Computed values

formula, symmetry, functional, maximum polar LO phonon wavenumber [cm⁻¹], expt.
CrO7RbV2, P2/c, r2SCAN+U and HSE06, 1045, -
Al10Ge2O19, Cmc21, DFT-r2SCAN, 1045, -
CaCs4F12Mg3, R-3m, DFT-r2SCAN, 550, -
Cd(H2PO2)2, C2/c, r2SCAN and r2SCAN+rVV10, 2432, -
Lu2O7Si2, P43212, DFT-r2SCAN, 1084, -
Cu2MgO4, I41/a, DFT-r2SCAN, 708, -
monoclinic CdH2O2, -, DFT-r2SCAN, 3777, -
MgO2Zn, P3m1, DFT-r2SCAN, 666, -
F2O4Pb2Se, C2/c, DFT-r2SCAN, 900, -
BiO6RuTi, P312, r2SCAN and HSE06, 716, -
Bi2O5S, P1, DFT-r2SCAN, 1063, -
Cl4Na2Ti, Pbam, r2SCAN+U and HSE06, 306, -
monoclinic CsHO4S, -, DFT-r2SCAN, 2969, -
Sm2Be2GeO7, P-421m, DFT-r2SCAN, 1014, -
Ge3O12Sb4, I-43d, DFT-r2SCAN, 856, -
InSiTe, R-3m, r2SCAN and r2SCAN+rVV10, 289, -
In3PS3, Pmn21, r2SCAN and r2SCAN+rVV10, 381, -
AgBaLaS2Te, Cmcm, r2SCAN and r2SCAN+rVV10, 258, -
Zn2TiON2, Cmc21, DFT-r2SCAN, 846, -
Ba2Ca2OP2, I4/mmm, r2SCAN and r2SCAN+rVV10, 411, -
N6OP4, Pnnm, DFT-r2SCAN, 1498, -
CaCu3Fe2O12Sb2, Pn-3, r2SCAN+U and HSE06, 728, -
LaOS, Cmce, DFT-r2SCAN, 507, -
Ba3Cu2O5, Immm, r2SCAN and HSE06, 569, -
Ga4MgO7, C2/c, DFT-r2SCAN, 824, -
Ag2Se3Si, Cc, r2SCAN and r2SCAN+rVV10, 479, -
Si, P21/m, DFT-r2SCAN, 514, Si (Fd-3m): zone-centre LO phonon 517 cm⁻¹ (298 K)
CaCuSe3Y, Cmcm, DFT-r2SCAN, 243, -
Mg2O4Zr, C2/m, DFT-r2SCAN, 750, -
CaGaO5Sb, C2/c, DFT-r2SCAN, 815, -
CdInSbTe, R3m, r2SCAN and r2SCAN+rVV10, 191, -
GeI2La2, P-3m1, r2SCAN and r2SCAN+rVV10, 194, -